With PBEsol, Reuss's bound at 300 K, we obtain for LiMg2N3Sr2 in P63/mmc, hexagonal a Reuss lower bound on the bulk modulus at T = 300 K from GGA-PBEsol of 83 GPa.
Calculations on Pd2Sb3Sn4 in R-3m, rhombohedral (ISPIN = 1) with r²SCAN yield a volume per atom of 25.4 Å³ per atom.